## half-Heusler LiMgP (F-43m), +0.5% uniaxial strain along [110]
LDA results
strain energy: 0.134 meV atom⁻¹
uniaxial tensile stress (negative in compression): 0.541 GPa